Simulation summary

Compound; Symmetry; Method; Density of states within about 0.4 eV of the Fermi energy [states/eV per atom]
monoclinic SSeSn₄Te₄; #10; hybrid DFT (HSE06); 0.375
tetragonal AlFeGe; #129; WC; 0.632
La2PdZn2; C2/m; AM05; 0.684
CsCl-type FeSi; -; hybrid DFT (HSE06); 0.069